Task: estimate the LDA result for monoclinic Hf2CsTe3Se (space group No. 11).
Answer: ΔE_f -1.02 eV/atom

Q: What does r²SCAN give for a rhombohedral double perovskite BiBa2SbO6(01-12) slab?
A: The depth of the valence band maximum below the vacuum level in semilocal DFT is 3.91 eV and the electron affinity E_ea calculated with a semilocal XC functional is 1.58 eV.

Q: What does r²SCAN+rVV10 give for Cr3O5 (space group Cmcm)?
A: The ΔE_f is -2.33 eV/atom.

Task: estimate the G0W0 with spin-orbit coupling result for monoclinic Al6ZnAs4Se4 (space group No. 6).
Answer: calculated energy band gap 2.90 eV

Q: What does r²SCAN give for the (011) surface of KTaTeO6 (space group Imma)?
A: The ionisation energy is 4.78 eV.

Q: What does r²SCAN+U give for cubic CuF3 (space group No. 227)?
A: The ΔE_f is -1.55 eV/atom.

Q: What does r²SCAN give for hexagonal Nb3P2N2 (space group No. 187)?
A: The average volume per atom is 13.1 Å3/atom.

Task: estimate the r²SCAN+U result for K2V(PO4)2 (space group P-3).
Answer: density ρ 2.80 g/cm³ and E_hull (compound itself excluded from the hull) 28 meV/atom